## a shorted capacitor of tetragonal (P4mm) PbTiO3 (001) between Ir(001) electrodes, 16 cation planes thick, ending in TiO2 below and PbO above, fcc Ir strained to fit the film, abrupt single-domain model, polarized away from the top interface, planes counted from the interface that the polarization points away from
r2SCAN+rVV10 results
remark: not checked against measurements
DOS at the Fermi level in cation layer 13: 0.0055 per eV per cation
DOS at the Fermi level in cation layer 14: 0.56 per eV per cation
DOS at the Fermi level in cation layer 15: 0.031 per eV per cation
DOS at the Fermi level in cation layer 16: 0.16 per eV per cation